- amorphous InGaZnO4 of low density (5.53 g/cm³), O atom (bonded to 1 In, 1 Ga and 1 Zn at 1.80 to 2.12 Å), defect-free, quenched sample 5: r2SCAN with semicore states (remark: such values missed their lab check; a learned potential made the glass; the sign means little, as η is near 1) quadrupole coupling C_Q of ¹⁷O -3.21 MHz